DFT results

Formula	Space group	System	Functional	Result
AuInSn2	R3m	(11-20) surface, 8.7 Å film	r2SCAN	mean distance to the nearest neighbour 2.833 Å; distance between the film's outermost nuclei 6.834 Å; shortest distance between two atoms 2.785 Å
PuCl3	P63/m	(0001) surface, 10.4 Å film	PBEsol	mean distance to the nearest neighbour 2.733 Å; distance between the film's outermost nuclei 8.702 Å; shortest distance between two atoms 2.663 Å
Pd4P	I41/a	(001) surface, 5.6 Å film	r2SCAN	mean distance to the nearest neighbour 2.234 Å; distance between the film's outermost nuclei 4.304 Å; shortest distance between two atoms 2.211 Å
Ga2GeRh2	No. 164	(10-10) face, thickness t = 7.2 Å	r2SCAN	mean distance to the nearest neighbour 2.453 Å; distance between the film's outermost nuclei 5.781 Å; shortest distance between two atoms 2.378 Å
FeLuNO	No. 123	(110) face, thickness t = 9.2 Å	PBEsol	mean distance to the nearest neighbour 2.147 Å; distance between the film's outermost nuclei 7.060 Å; shortest distance between two atoms 2.139 Å
orthorhombic perovskite O3VYb	-	(001) face, thickness t = 7.8 Å	PBEsol	mean distance to the nearest neighbour 1.949 Å; distance between the film's outermost nuclei 6.990 Å; shortest distance between two atoms 1.756 Å
RuSc2Sn	-	slab model of the (110) surface, approximately 9 Å thick, indexed in the ordered unit cell, with Rh on the outermost Ru sites	PBEsol	mean distance to the nearest neighbour 2.768 Å; height between the outermost atoms 7.123 Å; distance from a replaced site to the nearest atom of the rest of the film 2.569 Å
Sc4AuSe3	P2/c	(010) surface, 7.7 Å film	r2SCAN	mean distance to the nearest neighbour 2.659 Å; distance between the film's outermost nuclei 6.182 Å; shortest distance between two atoms 2.611 Å